Calculated properties

Calculations on amorphous In2O3 with r2SCAN on r2SCAN+rVV10 cells (remark: a learned potential made the glass) yield a calculated bandgap including band-tail states of 1.14 eV.

With a collision-limit estimate on r2SCAN-D4//PBE0-D3(BJ), we obtain for the gas-phase reaction Si(vinyl)4 → Si(vinyl)3 + vinyl (remark: not checked against measurements) a log₁₀ of the upper-bound high-pressure-limit rate coefficient in s⁻¹ at 200 °C of -19.3, a log₁₀ of the upper-bound high-pressure-limit rate coefficient in s⁻¹ at 300 °C of -12.5 and a log₁₀ of the upper-bound high-pressure-limit rate coefficient in s⁻¹ at 400 °C of -7.7.